DFT results

* TlIn2NpCl6 [C2/m]: r2SCAN+U calculated energy gap 2.35 eV
* monoclinic HfAu6Zn [C2/m]: r²SCAN density of states at the Fermi energy including spin-orbit interaction 0.31 per eV per atom
* orthorhombic VZn [Cmme]: r²SCAN average interband ε₂ between 800 and 2500 nm 38
* monoclinic PtRhO4 [P2/m]: r²SCAN calculated band gap in the semiconducting spin channel 0.63 eV
* tetragonal GaTiSbO6 [P42nm]: r²SCAN per-atom electron population of the occupied Sb(5s) states 0.7, occupied Sb 5s band centre relative to the VBM -8.36 eV, per-atom electron population of the occupied Sb(5p) states 1.0, occupied Sb 5p band centre relative to the VBM -5.00 eV, per-atom electron population of the occupied O(2p) states 5.0, occupied O 2p band centre relative to the VBM -2.81 eV
* monoclinic Sc3Te2S2 [C2/m]: r²SCAN ε2^inter(0.5 eV) 11, ε2^inter(0.75 eV) 5.0, ε2^inter(1 eV) 3.8, ε2^inter(1.25 eV) 4.2, ε2^inter(1.5 eV) 3.3, ε2^inter(2 eV) 6.4
* monoclinic Cu2Zn5 [C2/c]: r²SCAN ρλ product along the least favorable axis 9.91 ×10⁻¹⁶ Ω m²
* Hf2TiCo2Si3 [Cmcm]: r²SCAN hafnium 5d density of states at the Fermi energy per eV per hafnium atom 0.56, titanium 3d density of states at the Fermi energy per eV per titanium atom 1.38, cobalt 3d density of states at the Fermi energy per eV per cobalt atom 0.72, silicon 3p density of states at the Fermi energy per eV per silicon atom 0.12
* monoclinic Pd3PtB2 [Pm]: r²SCAN ΔEf -0.30 eV/atom
* KFeAs [P4/nmm]: r2SCAN+rVV10 shifted to the HSE06 gap refractive index n (λ → ∞) 3.03, high-frequency dielectric constant ε∞ 9.18, n(589 nm) 4.29, Δn(λ → ∞) 0.716, birefringence Δn at 589 nm 2.634, direct optical absorption onset E_onset at 1 μm⁻¹ 1.46 eV
* cubic VCr [Pm-3m]: r2SCAN with spin–orbit coupling spin contribution to the magnetization 0.32 T
* orthorhombic La6SbS4 [Cmcm]: r2SCAN+rVV10 ΔEf -2.04 eV/atom